Computed values

1. orthorhombic CuGeO3: r²SCAN+rVV10 ρ_calc 5.23 g/cm^3, atomization energy per atom 4.75 eV atom⁻¹ [measured: density 5.1 g/cm³ (300 K)]
2. orthorhombic BiFe2KO5 (#60): r²SCAN+rVV10 ρ_calc 5.50 g/cm^3, formation energy with respect to competing phases -10 meV per atom, atomization energy per atom 4.75 eV atom⁻¹
3. Rb2AgSbCl6 (Fm-3m): DFT-r2SCAN ρ_calc 3.39 g/cm^3, formation energy with respect to competing phases 11 meV per atom, atomization energy per atom 2.94 eV atom⁻¹
4. tetragonal RbOH·2H2O (#105): r²SCAN+rVV10 ρ_calc 2.77 g/cm^3, formation energy with respect to competing phases 50 meV per atom, atomization energy per atom 3.55 eV atom⁻¹
5. tetragonal BIr2K (#123): DFT-r2SCAN ρ_calc 8.04 g/cm^3, atomization energy per atom 4.96 eV atom⁻¹, D(E_F) 0.56 per eV per atom
6. CrBeB (P-62m): DFT-PBE ρ_calc 4.97 g/cm^3, atomization energy per atom 5.07 eV atom⁻¹, D(E_F) 0.62 per eV per atom
7. Sn2(BF4)F3 (Ccc2): r²SCAN+rVV10 ρ_calc 4.32 g/cm^3, formation energy with respect to competing phases 30 meV per atom, atomization energy per atom 4.65 eV atom⁻¹
8. rhombohedral Ir2K2PtTe6 (#148), spin-restricted: r²SCAN+rVV10 ρ_calc 7.15 g/cm^3, atomization energy per atom 4.05 eV atom⁻¹
9. triclinic BaFeLaO6Pb (#2): r²SCAN+U ρ_calc 7.57 g/cm^3, formation energy with respect to competing phases 50 meV per atom
10. orthorhombic PbPt5Re4 (#65): DFT-PBE ρ_calc 19.76 g/cm^3, formation energy with respect to competing phases 112 meV per atom, atomization energy per atom 6.26 eV atom⁻¹, D(E_F) 0.56 per eV per atom
11. K2TiS3 (Cmc21): DFT-PBE ρ_calc 2.25 g/cm^3, atomization energy per atom 4.09 eV atom⁻¹
12. orthorhombic BaCu2Se2 (#62): DFT-PBE ρ_calc 6.35 g/cm^3, formation energy with respect to competing phases 3 meV per atom, atomization energy per atom 3.73 eV atom⁻¹